First-principles data

Q: What does r²SCAN+rVV10 give for Ga2BiP in I-42d?
A: The electron effective mass is 0.03 electron masses.

Task: estimate the r²SCAN+rVV10 result for AlHgTeI in P3m1, #156.
Answer: electron effective mass 0.32 electron masses

Task: estimate the r²SCAN+rVV10 result for C₁₆H₁₇N in P2₁, #4.
Answer: electron effective mass 2.80 electron masses

Task: estimate the r²SCAN+U result for ScMnF₅ in C2/c, #15.
Answer: electron effective mass 4.10 electron masses

Task: estimate the DFT (r2SCAN) result for NaGdN₄H₈ in C2/c, #15.
Answer: electron effective mass 0.48 electron masses

Task: estimate the DFT (r2SCAN) result for CoPSe in Pca2₁, #29.
Answer: electron effective mass 1.60 electron masses

Q: What does r²SCAN+U give for Mn₂F₇ in C2/m, #12?
A: The electron effective mass is 2.20 electron masses.

Q: What does DFT (r2SCAN) give for Mg₅Rb₂P₄ in Cmcm, #63?
A: The electron effective mass is 0.24 electron masses.

Task: estimate the DFT (r2SCAN) result for RuSrO₄F in C2/m, #12.
Answer: electron effective mass 14.00 electron masses

Q: What does r²SCAN+rVV10 give for C₁₄H₁₀N₂O in P1̄, #2?
A: The electron effective mass is 4.80 electron masses.

Task: estimate the DFT (r2SCAN) result for CuLi₃Na₂O₄ in C2/m, #12.
Answer: electron effective mass 1.80 electron masses

Q: What does r²SCAN+rVV10 give for ScSb3Te6 in R-3m?
A: The electron effective mass is 0.58 electron masses.

Task: estimate the DFT (r2SCAN) result for ordered Sn₀.₅Ge₀.₂₅Si₀.₂₅ in I4̄2d, #122.
Answer: electron effective mass 0.03 electron masses

Q: What does DFT (r2SCAN) give for PbRb₂P₂O₇ in C2/c, #15?
A: The electron effective mass is 1.20 electron masses.

Task: estimate the r²SCAN+U+rVV10 result for KScCrBr6 in C2/c.
Answer: electron effective mass 23.00 electron masses

Q: What does r²SCAN+rVV10 give for Rb2KAuO2 in Pnnm?
A: The electron effective mass is 1.10 electron masses.

Q: What does DFT (r2SCAN) give for NbLiTe₃O₁₂ in P2, #3?
A: The electron effective mass is 0.61 electron masses.

Task: estimate the r²SCAN+rVV10 result for RhI₃ in C2/m, #12.
Answer: electron effective mass 1.60 electron masses

Q: What does DFT (r2SCAN) give for cubic K₂SiF₆ in Fm3̄m, #225?
A: The electron effective mass is 0.57 electron masses.

Task: estimate the DFT (r2SCAN) result for Ba2PbF8 in Cm.
Answer: electron effective mass 1.20 electron masses

Q: What does r²SCAN+rVV10 give for HgS in I4̄3m, #217?
A: The electron effective mass is 0.08 electron masses.
Experiment gives HgS (sphalerite, F-43m) an electron mass of 0.045 m_e.

Task: estimate the r²SCAN+rVV10 result for CH₈N₄O₄S in P1̄, #2.
Answer: electron effective mass 10.00 electron masses

Q: What does r²SCAN+rVV10 give for SnTmKCl₆ in P312, #149?
A: The electron effective mass is 2.70 electron masses.

Q: What does r²SCAN+rVV10 give for HgRb₂Po in Fm3̄m, #225?
A: The electron effective mass is 0.41 electron masses.